| compound | system | method | remark | isotropic ⁶⁹Ga hyperfine coupling a [MHz] | axial ⁶⁹Ga hyperfine coupling b (A∥ = a + 2b) [MHz] |
|---|---|---|---|---|---|
| GaN (gallium nitride) | nearest-neighbor S_{N}–V_{Ga} pair, charge -1, spin 1/2, about C1 symmetry, nucleus: Ga with 4 N at 1.94 to 1.95 Å, 4.73 Å from the atom with the most spin | HSE06 | the isotropic part lacks core polarization | 5.64 | 1.98 |